DFT results

According to r²SCAN+D3(BJ), Mo<sub>3</sub>S<sub>4</sub>Se<sub>2</sub> [Cm] (+1.5% (001) biaxial strain) has a calculated band gap of 0.95 eV.
At the r²SCAN+D3(BJ) level, xenon [Fm-3m] shows a hole mass (harmonic mean over directions) of 1.521 m_e.